Q: What does r2SCAN give for Rh1 Zr3 (I4̄2m) (no spin)?
A: The formation enthalpy is -0.44 eV per atom.